| Crystal | Symmetry | Functional | Average partial charge on aluminum by Bader partitioning [e] | Average partial charge on ruthenium by Bader partitioning [e] | Average partial charge on fluorine by Bader partitioning [e] |
|---|---|---|---|---|---|
| AlRuF6 | R-3 | DFT-r2SCAN | 2.65 | 1.90 | -0.76 |